LAK on r2SCAN geometries gives a Zn atom (bonded to 4 O; 2.84 Å from the defect) at interstitial H (charge -1; as a hydroxyl; nearest metals Zn at 2.2 Å, Zn at 2.7 Å, In at 2.7 Å, Zn at 2.7 Å and Zn at 2.8 Å) in amorphous indium gallium zinc oxide with an atomic ratio of In:Ga:Zn = 1:1:4 (remark: such values missed their lab check; a learned potential made the glass; it may ionize in a larger cell; metals trap two of the electrons, and in HSE06 such forms are almost never as stable as charge +1) a ⁶⁷Zn quadrupole coupling C_Q (eQV_zz/h) of -33.7 MHz. r2SCAN meta-GGA predicts that a Zn atom (bonded to 4 O at 1.90 to 2.11 Å) (the higher in coupling of 2 such) in InGaZnO4 quenched into the amorphous state at 270 K ps⁻¹ (quenched sample no. 2, free of defects) (remark: such values missed their lab check; a learned potential made the glass) has a ⁶⁷Zn quadrupole coupling C_Q (eQV_zz/h) of 39.2 MHz and an EFG tensor asymmetry of 0.79. HSE06 on r2SCAN geometries gives a Zn atom (bonded to 4 O; 2.86 Å from the defect) at an O vacancy holding one H (charge -1; as H on metal; the missing O was bonded to 1 In and 3 Zn; nearest metals Zn at 1.9 Å, Zn at 2.0 Å, Zn at 2.1 Å, In at 2.1 Å and Zn at 3.0 Å) in indium zinc oxide (amorphous, 1 In per 3 Zn) (remark: such values missed their lab check; a learned potential made the glass; it may ionize in a larger cell; metals trap two of the electrons, and in HSE06 such forms are almost never as stable as charge +1) a ⁶⁷Zn quadrupole coupling C_Q (eQV_zz/h) of 14.6 MHz. LAK on r2SCAN geometries predicts that a Zn atom (bonded to 4 O at 1.91 to 2.34 Å) in amorphous indium gallium zinc oxide with an atomic ratio of In:Ga:Zn = 5:1:6 (quenched sample no. 2, free of defects) (remark: such values missed their lab check; a learned potential made the glass) has a ⁶⁷Zn quadrupole coupling C_Q (eQV_zz/h) of 32.1 MHz. LAK on r2SCAN geometries predicts that a Zn atom (bonded to 4 O at 1.90 to 2.00 Å) in amorphous indium gallium zinc oxide with an atomic ratio of In:Ga:Zn = 1:2:1 (quenched sample no. 2, free of defects) (remark: such values missed their lab check; a learned potential made the glass) has a ⁶⁷Zn quadrupole coupling C_Q (eQV_zz/h) of -19.7 MHz. HSE06 on r2SCAN geometries gives a Zn atom (bonded to 4 O; 2.45 Å from the defect) at an O vacancy (charge +2; the missing O was bonded to 3 In and 1 Zn; nearest metals In at 2.4 Å, Zn at 2.5 Å, In at 2.6 Å, In at 2.6 Å and In at 3.4 Å) in amorphous indium gallium zinc oxide with an atomic ratio of In:Ga:Zn = 2:1:1 (remark: such values missed their lab check; a learned potential made the glass) a ⁶⁷Zn quadrupole coupling C_Q (eQV_zz/h) of 21.2 MHz. r2SCAN meta-GGA predicts that a Zn atom (bonded to 4 O; 3.72 Å from the defect) at interstitial H (charge -1; as a hydroxyl; nearest metals In at 2.7 Å, In at 2.7 Å, In at 2.9 Å, In at 3.1 Å and Zn at 3.1 Å) in indium zinc oxide (amorphous, 1 In per 1 Zn) (remark: such values missed their lab check; a learned potential made the glass; it may ionize in a larger cell; metals trap two of the electrons, and in HSE06 such forms are almost never as stable as charge +1; includes a lasting rearrangement of the glass) has a ⁶⁷Zn quadrupole coupling C_Q (eQV_zz/h) of 19.1 MHz and an EFG tensor asymmetry of 0.47.